compound & symmetry & case & theory & remark & result \\
\hline
Ba2Zn2SiGa & P-6m2 & - & mBEEF & - & DOS within ~0.2 eV of E$_F$ 0.528 states/eV per atom \\
Ti$_3$N (titanium nitride) & #167 & - & BLYP & - & DOS within ~0.2 eV of E$_F$ 0.907 states/eV per atom \\
RhCuTe$_4$ (rhodium copper telluride) & #10 & under an applied pressure of 8 GPa & r²SCAN+SOC & - & DOS within ~0.2 eV of E$_F$ 0.418 states/eV per atom \\
intermetallic InGa$_2$ & #227 & - & HSE06 hybrid DFT & - & DOS within ~0.2 eV of E$_F$ 0.365 states/eV per atom \\
La$_2$Pd$_2$GeAs & #187 & - & r²SCAN+D3(BJ)-ATM+SOC & - & DOS within ~0.2 eV of E$_F$ 0.534 states/eV per atom \\
intermetallic MgCuZn$_2$ & #123 & - & AM05 & - & DOS within ~0.2 eV of E$_F$ 0.226 states/eV per atom; avg. Fermi velocity v$_F$ 11.73 10⁵ m/s \\
AlLa & Pm-3m & - & HSE03 & - & DOS within ~0.2 eV of E$_F$ 0.253 states/eV per atom; avg. Fermi velocity v$_F$ 5.960 10⁵ m/s \\
AuCu4 & I4/m & - & r²SCAN+rVV10 & - & DOS within ~0.2 eV of E$_F$ 0.282 states/eV per atom \\
intermetallic Ru$_2$Rh & #15 & lattice fixed to that of Ru$_2$Ni & r2SCAN meta-GGA & - & DOS within ~0.2 eV of E$_F$ 0.753 states/eV per atom; bulk resistivity × MFP, directional mean 6.471 10⁻¹⁶ Ω m² \\
intermetallic MgLuScIn & #216 & - & SG4 & - & DOS within ~0.2 eV of E$_F$ 0.747 states/eV per atom; avg. Fermi velocity v$_F$ 3.099 10⁵ m/s; polycrystalline shear modulus in the Voigt-Reuss-Hill approximation 31.90 GPa; Hill-averaged Young's modulus 81.75 GPa; C$_{11}$ 75.40 GPa; C$_{12}$ 55.82 GPa \\
AuPt & Pmmn & - & HSE06 hybrid DFT & - & DOS within ~0.2 eV of E$_F$ 0.554 states/eV per atom; avg. Fermi velocity v$_F$ 5.516 10⁵ m/s \\
AgAlF$_6$ (silver aluminum fluoride) & #148 & - & r²SCAN+D3(BJ)-ATM & doubtful: a missing or small moment may come from starting with too little spin, or none & DOS within ~0.2 eV of E$_F$ 1.315 states/eV per atom \\
intermetallic IrAgCuAl & #216 & lattice fixed to that of IrPdCuAl & GGA-PBEsol & - & DOS within ~0.2 eV of E$_F$ 0.342 states/eV per atom; avg. Fermi velocity v$_F$ 7.619 10⁵ m/s \\
intermetallic Ba$_2$Mg & #139 & - & vdW-DF2 & - & DOS within ~0.2 eV of E$_F$ 1.226 states/eV per atom; avg. Fermi velocity v$_F$ 3.349 10⁵ m/s \\
intermetallic Mg$_2$LaAg$_2$ & #139 & - & HSE03 & - & DOS within ~0.2 eV of E$_F$ 0.640 states/eV per atom \\
ScAlGe & Cmcm & - & r2SCAN meta-GGA & - & DOS within ~0.2 eV of E$_F$ 0.287 states/eV per atom; unscreened plasma energy averaged over polarisation directions 4.056 eV; bulk resistivity × MFP, directional mean 19.58 10⁻¹⁶ Ω m² \\
niggliite (PtSn) & - & - & rVV10 & - & DOS within ~0.2 eV of E$_F$ 0.415 states/eV per atom; avg. Fermi velocity v$_F$ 9.293 10⁵ m/s \\
PtPb2 & Fm-3m & - & GGA-PBEsol & - & DOS within ~0.2 eV of E$_F$ 0.486 states/eV per atom; avg. Fermi velocity v$_F$ 8.815 10⁵ m/s; polycrystalline shear modulus in the Voigt-Reuss-Hill approximation 16.10 GPa; Hill-averaged Young's modulus 45.42 GPa; C$_{11}$ 123.0 GPa; C$_{12}$ 64.98 GPa \\
Ta3Ga & Pmmn & - & HSE06 hybrid DFT & - & DOS within ~0.2 eV of E$_F$ 0.574 states/eV per atom \\
intermetallic NiSnIn & #74 & - & HISS & - & DOS within ~0.2 eV of E$_F$ 0.305 states/eV per atom \\
β-molybdenum digermanide & #139 & ε_[100] = -3.6%, uniaxial & WC & - & DOS within ~0.2 eV of E$_F$ 0.295 states/eV per atom; avg. Fermi velocity v$_F$ 4.311 10⁵ m/s; strain energy per atom 17.00 meV/atom; uniaxial normal stress (compression negative) -10.32 GPa \\
MoNi & Pmma & +4.5% shear strain between [001] and [100] & DFT-LDA & - & DOS within ~0.2 eV of E$_F$ 0.903 states/eV per atom; avg. Fermi velocity v$_F$ 3.230 10⁵ m/s \\
intermetallic HfNbZnIn & #99 & - & SCAN & - & DOS within ~0.2 eV of E$_F$ 0.538 states/eV per atom; avg. Fermi velocity v$_F$ 4.044 10⁵ m/s \\
intermetallic Ba$_2$Pt$_3$ & #166 & - & GGA-PBEsol & - & DOS within ~0.2 eV of E$_F$ 0.375 states/eV per atom; polycrystalline shear modulus in the Voigt-Reuss-Hill approximation 27.05 GPa; Hill-averaged Young's modulus 71.62 GPa; C$_{11}$ 133.3 GPa; C$_{12}$ 77.18 GPa; C$_{13}$ 38.67 GPa \\